[r2SCAN+rVV10] otherwise H-passivated 4H-SiC(0001̄), reaction SiH2(g) + CH3* → CH2(SiH3)* (insertion in a surface bond) at a surface C atom, adjacent C-H group, surface supercell of 0.98 nm²: length of the newly formed Si-C bond in the product = 1.88 Å, length of the newly formed Si-H bond in the product = 1.49 Å